* MgxZn1−xSe (x = 0.896) (P63mc), chemically disordered alloy: r²SCAN+rVV10 average Mg–Se bond length 2.56 Å, average Zn–Se bond length 2.47 Å
* Ga2V2O7(10-1) surface (C2/c), terminated by 2 O, with V (out of GaV), Ga (out of GaV) and O beneath, from the bulk band edges: r²SCAN+U electron affinity (EA) 5.09 eV
* BaMg2PtAg (I4mm), (101) surface, ending in half a plane of Ba over Mg: r2SCAN γ_avg 0.81 J m⁻², average isotropic surface stress (positive = tensile) 0.6 N/m
* Sn0.5La0.5Te (Fm-3m), random alloy: r²SCAN+rVV10 (remark: The cell didn't keep the structure that is given, since its atoms moved up to 2.1 Å from their sites and it was strained by 4%, so its values are those of a distorted form) average volume per atom 35.2 Å³/atom